Computed values

Q: What does DFT (r2SCAN) give for TiMo4Ga2 (P-1)?
A: The magnetic moment per atom is 0.00 μB per atom.

Q: What does hybrid DFT (HSE06) give for BaGeO₂ (P1̄)?
A: The formation enthalpy is -2.16 eV per atom.

Task: estimate the DFT (r2SCAN) result for GeN (P1̄).
Answer: calculated VBM–CBM gap 0.70 eV

Task: estimate the r2SCAN+rVV10 result for vanadium ditelluride (P1̄).
Answer: D_calc 6.41 g/cm3, crystal binding energy relative to isolated atoms 3.70 eV per atom and N(E_F) 0.241 per eV per atom